Computed values

According to r²SCAN+rVV10, a shorted capacitor of polar (Pca21) HfO2 (001) between Mo(110) electrodes (8 cation planes thick, bcc Mo strained to fit the film, abrupt single-domain model, polarization counted from cubic fluorite, polarized from bottom to top, with one O moved from the film's outermost layer into the electrode at the bottom interface, one per 79 Å², neutral cell) (remark: not checked against measurements) has a relaxed d_min(vac–O) of 2.34 Å, a relaxed d_min(vac–Mo) of 1.98 Å, a relaxed d_min(vac–Hf) of 2.27 Å and a distance from the moved O to the nearest Mo after relaxation of 2.00 Å.